When intermetallic Sc2RuIrGa4 (space group No. 38) is calculated with r²SCAN, the imaginary part of the interband dielectric function at 0.5 eV is 69, the imaginary part of the interband dielectric function at 0.75 eV is 49, the imaginary part of the interband dielectric function at 1 eV is 32, the imaginary part of the interband dielectric function at 1.25 eV is 27, the imaginary part of the interband dielectric function at 1.5 eV is 19 and the imaginary part of the interband dielectric function at 2 eV is 13.

We ran r²SCAN on Sr3TiO5 (strontium titanium oxide) (space group No. 140) and found that its mh (∥ ab) is 1.4 m0 and its hole effective mass along [001] is 11 m0.